DFT results

## tetragonal Rb2NaTeH (space group P4/mmm)
r²SCAN results
energy of formation: -0.75 eV/atom

## tetragonal TaIrCoNi (space group I-4m2)
optB86b-vdW results
energy of formation: -0.36 eV/atom

## hexagonal Zr2TiN (space group P63/mmc)
DFT-LDA results
remark: doubtful: it includes the strain energy of another functional's geometry
energy of formation: -0.99 eV/atom

## orthorhombic MgTiZnGa (space group Pmmm)
r²SCAN results
energy of formation: -0.29 eV/atom

## tetragonal Al5Ni (space group P4/mmm)
TPSS results
remark: doubtful: it includes the strain energy of another functional's geometry
energy of formation: -0.21 eV/atom

## monoclinic C2H3CuClN (space group P21/m)
rVV10 results
energy of formation: -0.16 eV/atom

## monoclinic BaSiS3 (space group C2/m)
MACE-MPA-0 (machine-learned potential) results
energy of formation: -1.33 eV/atom

## Rb2CAs2 (space group C2/m)
optB86b-vdW results
energy of formation: -0.01 eV/atom

## rhombohedral Sr2RuGa (space group R3m)
vdW-DF-cx results
energy of formation: -0.19 eV/atom

## orthorhombic La2Ni8SiGe (space group Immm)
MS1 results
remark: doubtful: it includes the strain energy of another functional's geometry
energy of formation: -0.45 eV/atom

## hexagonal SrCuAg (space group P-6m2)
mBEEF results
remark: doubtful: it includes the strain energy of another functional's geometry
energy of formation: -0.22 eV/atom

## trigonal HgPbSe (space group P3m1)
optPBE-vdW results
remark: doubtful: it relaxed to a cell whose proportions differ from the given one's by over 8%
energy of formation: -0.30 eV/atom

## CsHgZn3As3 (space group Pmm2)
DFT-LDA results
remark: doubtful: it includes the strain energy of another functional's geometry
energy of formation: -0.17 eV/atom

## orthorhombic Zn4Se3Te (space group Pmm2)
r²SCAN results
remark: doubtful: it includes the strain energy of another functional's geometry
energy of formation: -0.58 eV/atom

## orthorhombic Na2CdCl4 (space group Cmmm)
PBEsol+D3(BJ) results
energy of formation: -1.63 eV/atom

## cubic TiFeIrIn (space group F-43m)
GGA-PBEsol results
energy of formation: -0.36 eV/atom

## tetragonal MoPt3 (space group I4/mmm)
MACE-MPA-0 (machine-learned potential) results
energy of formation: -0.27 eV/atom

## orthorhombic SiGe3 (space group Cmcm)
revTPSS results
remark: doubtful: it includes the strain energy of another functional's geometry
energy of formation: 0.02 eV/atom

## cubic Rb2SrCdCl6 (space group Fm-3m)
MACE-MPA-0 (machine-learned potential) results
energy of formation: -1.96 eV/atom

## rhombohedral GaAl4Sb3As2 (space group R3m)
optB88-vdW results
remark: doubtful: it includes the strain energy of another functional's geometry
energy of formation: -0.29 eV/atom

## rhombohedral thallium mononitrate (TlNO3) (space group R3m)
vdW-DF-cx results
remark: doubtful: it relaxed to a cell whose proportions differ from the given one's by over 8%
energy of formation: -0.69 eV/atom
expt.: TlNO3 (Pnma): formation enthalpy -244 kJ/mol (298 K)

## rhombohedral NaKF2 (space group R-3m)
PBEsol+D3(BJ) results
energy of formation: -2.93 eV/atom

## triclinic Hf2Sn2Te3S5 (space group P1)
PET-OMat-S (machine-learned potential) results
remark: doubtful: it includes the strain energy of another functional's geometry
energy of formation: -0.74 eV/atom

## trigonal ZrNi2As2 (space group P-3m1)
r²SCAN results
energy of formation: -0.71 eV/atom